DFT results

VWSi2C4 in P3m1, on the lattice of NbWSi2C4 / DFT-HSE06 / theoretical band gap 0.0 eV
BaP2O4H4 in Ccce, no. 68, uniaxial strain ε = +0.5% along [001] / GW (G0W0@PBEsol) / theoretical band gap 7.5 eV
C8H7PO2 in P2_1, no. 4 / HSE06+D3(BJ) / theoretical band gap 3.5 eV
FeNi3S4 in P-43m, no. 215 / WC / theoretical band gap 0.0 eV
CuHg2AlSe4 in Cm, no. 8, uniaxial strain ε = +1% along [001] / DFT-HSE06 / theoretical band gap 0.6 eV
Ga6PAs5 in C2, +3% uniaxial strain along [100], other dimensions held / GLLB-SC / theoretical band gap 0.8 eV
Y4CdAuZn2 in Pmm2 / DFT-HSE06 / theoretical band gap 0.0 eV
InGa3Al4N8 in P3m1, no. 156, uniaxial strain ε = +1.5% along [0001] / DFT-HSE06 / theoretical band gap 2.4 eV